{"formula": "aqueous [Hf(C3H4O3)(OH)4]²⁻", "case": "distorted octahedral, singlet, ligand bound by 1 alcohol O and 1 carboxyl O; ligand, in any protonation state: L-lactate", "xc": "ωB97M-V/SMD//B3LYP-D4 with no outer waters", "Wiberg bond index (WBI) of the Hf–O(alcohol) bond to the ligand": 0.66, "Hf–O(carboxyl) Wiberg bond index": 0.37, "minimum hafnium–hydroxide Wiberg bond index": 0.65, "max Wiberg BO for Hf–hydroxo bonds": 0.70}